{"formula": "ordered Hg₀.₂₅Mg₀.₁₂₅Cd₀.₆₂₅Te", "sg": "Pm, No. 6", "xc": "HSE06", "remark": "doubtful: it includes the strain energy of another functional's geometry", "energy of mixing from HgCd3Te4 and HgMg3Te4 in the R3m structure [meV/atom]": 0.640}